DFT results

orthorhombic ZrV₂B₄ (space group Immm, #71) by DFT-r2SCAN -> calculated band gap 0.0 eV